r2SCAN-D4/SMD//B3LYP-D4 gives aqueous Si–N cleavage of the Si(OH)₃-N(SiH₃)₂ cluster model of SiN_x with water as the reactant and H₃PO₄ as the promoter (extra explicit waters: 3, etchant: 1 M, mechanism: associative) (remark: this method missed its lab check; in ωB97M-V/SMD it lies below a neighboring minimum, so is no barrier from that side) a Gibbs energy of the second transition state relative to the separated reactants (H transfer, 25 °C) of 38.7 kJ/mol and a Gibbs energy of the third transition state relative to the separated reactants (Si-N breaks, 25 °C) of 38.2 kJ/mol.
r2SCAN-D4/SMD//B3LYP-D4 predicts that Si nitride Si-N bond cleavage by HF₂⁻ (Si(NH₂)₃-NHSiH₃ cluster, aqueous phase) (extra explicit waters: 3, etchant: 1 M, mechanism: associative) (remark: this method missed its lab check; in ωB97M-V/SMD it lies below a neighboring minimum, so is no barrier from that side) has a Gibbs energy of the second transition state relative to the separated reactants (H transfer, 25 °C) of 13.7 kJ/mol.
ωB97M-V/SMD//B3LYP-D4 predicts that the aqueous cleavage of the Si-O bond of SiH2(SiH3)-OH (a cluster model of silicon) by H3PO4 (3 further explicit waters, etchant at 1 mol/L, associative path) (remark: this method missed its lab check; no saddle was found, so a constrained structure stands in for it) has a Gibbs energy of the second transition state relative to the separated reactants (Si-O breaks, 25 °C) of 31.7 kJ/mol.
ωB97M-V/C-PCM//B3LYP-D4 predicts that Si-Si bond oxidation by H₂O₂ in water (silicon cluster model SiF₃-SiH₃) (with 3 extra water molecules treated explicitly, 1 mol L⁻¹ etchant, oxidation via a multistep mechanism) (remark: this method missed its lab check; in ωB97M-V/SMD it lies below a neighboring minimum, so is no barrier from that side) has a Gibbs energy of the second transition state relative to the separated reactants (H transfer, 25 °C) of 34.4 kJ/mol.